Calculated properties

[DFT (r2SCAN)] Y2NiPt2 in Immm: formation energy = -0.98 eV/atom